First-principles data

NbSe2H (R3m) by PBEsol+DMFT → largest lasting moment of a d shell in the paramagnet 0.000 μB, largest instantaneous moment of a d shell 1.664 μB
Ir2Ni3 (I4/mmm) by PBEsol+DMFT → largest lasting moment of a d shell in the paramagnet 0.171 μB, largest instantaneous moment of a d shell 1.066 μB, mass enhancement of the quasiparticles 1.390
Pt2Ni (I4/mmm) by PBEsol+DMFT → largest lasting moment of a d shell in the paramagnet 0.352 μB, largest instantaneous moment of a d shell 1.064 μB, mass enhancement of the quasiparticles 1.442
Fe6Al2N (P4/mmm) by PBEsol+DMFT → largest lasting moment of a d shell in the paramagnet 1.585 μB, largest instantaneous moment of a d shell 2.213 μB, mass enhancement of the quasiparticles 3.150
Heusler FeCo2Ga by PBEsol+DMFT → largest lasting moment of a d shell in the paramagnet 2.602 μB, largest instantaneous moment of a d shell 2.802 μB
CdHfPd2 (Fm-3m) by PBEsol+DMFT → largest lasting moment of a d shell in the paramagnet 0.013 μB, largest instantaneous moment of a d shell 0.726 μB, mass enhancement of the quasiparticles 1.008
CrMoAs4 (P-6m2), (1+1) SL by PBEsol+DMFT → largest lasting moment of a d shell in the paramagnet 0.266 μB, largest instantaneous moment of a d shell 2.060 μB, mass enhancement of the quasiparticles 1.176
AuMnS2 (P2/c) by PBEsol+DMFT → largest lasting moment of a d shell in the paramagnet 2.130 μB, largest instantaneous moment of a d shell 2.603 μB
Ta4WRu (P4/mmm) by PBEsol+DMFT → largest lasting moment of a d shell in the paramagnet 0.086 μB, largest instantaneous moment of a d shell 1.501 μB, mass enhancement of the quasiparticles 1.024
FeCoPt2Ni2 (P-6m2), 1 + 1 superlattice by PBEsol+DMFT → largest lasting moment of a d shell in the paramagnet 2.653 μB, largest instantaneous moment of a d shell 2.844 μB
MnCrB2 (P2/c), 2 + 2 superlattice by PBEsol+DMFT → largest lasting moment of a d shell in the paramagnet 0.656 μB, largest instantaneous moment of a d shell 2.010 μB, mass enhancement of the quasiparticles 1.568
NbGeO4 (P-421m), 2 + 2 superlattice by PBEsol+DMFT → largest lasting moment of a d shell in the paramagnet 0.556 μB, largest instantaneous moment of a d shell 1.472 μB, mass enhancement of the quasiparticles 2.261
ordered Hf0.5Ti0.5Cr2 (F-43m), (1+1) SL by PBEsol+DMFT → largest lasting moment of a d shell in the paramagnet 0.105 μB, largest instantaneous moment of a d shell 2.018 μB, mass enhancement of the quasiparticles 1.226
Zn2VSe2S2 (C2), (1+1) SL by PBEsol+DMFT → largest lasting moment of a d shell in the paramagnet 1.153 μB, largest instantaneous moment of a d shell 1.984 μB, mass enhancement of the quasiparticles 2.228
Ni3GaTe2, atomically thin sheet, two monolayers stacked with a 180° twist, tellurium above tellurium by PBEsol+DMFT → largest lasting moment of a d shell in the paramagnet 0.087 μB, largest instantaneous moment of a d shell 0.998 μB, mass enhancement of the quasiparticles 1.311
Sc2Ru3Co (R-3m) by PBEsol+DMFT → largest lasting moment of a d shell in the paramagnet 0.401 μB, largest instantaneous moment of a d shell 1.534 μB, mass enhancement of the quasiparticles 1.359
ordered RhAl0.5Ga0.5 (R-3m), (2+2) SL by PBEsol+DMFT → largest lasting moment of a d shell in the paramagnet 0.057 μB, largest instantaneous moment of a d shell 1.156 μB, mass enhancement of the quasiparticles 1.084
Ti2Al3Pt3 (R-3m), 1 + 1 superlattice by PBEsol+DMFT → largest lasting moment of a d shell in the paramagnet 0.163 μB, largest instantaneous moment of a d shell 1.624 μB, mass enhancement of the quasiparticles 1.116
Fe2Co4ZnSi (P4/nmm), (2+2) SL by PBEsol+DMFT → largest lasting moment of a d shell in the paramagnet 2.507 μB, largest instantaneous moment of a d shell 2.721 μB
NaRhSe2 (R-3m) by PBEsol+DMFT → largest lasting moment of a d shell in the paramagnet 0.045 μB, largest instantaneous moment of a d shell 1.164 μB
CoNiInBi (Pmn21) by PBEsol+DMFT → largest lasting moment of a d shell in the paramagnet 0.282 μB, largest instantaneous moment of a d shell 1.422 μB, mass enhancement of the quasiparticles 1.452
ordered MoAs0.5P0.5 (Pmm2), (3+3) SL by PBEsol+DMFT → largest lasting moment of a d shell in the paramagnet 0.089 μB, largest instantaneous moment of a d shell 1.743 μB, mass enhancement of the quasiparticles 1.104
Ir3Ni2 (R-3m) by PBEsol+DMFT → largest lasting moment of a d shell in the paramagnet 0.189 μB, largest instantaneous moment of a d shell 1.053 μB, mass enhancement of the quasiparticles 1.373
Au3PdIn (P3m1) by PBEsol+DMFT → largest lasting moment of a d shell in the paramagnet 0.011 μB, largest instantaneous moment of a d shell 0.646 μB, mass enhancement of the quasiparticles 1.009